crystal & space group & functional & formation energy [eV/atom] \\
\hline
orthorhombic Ir2In3 & Immm, orthorhombic & r2SCAN & -0.21 \\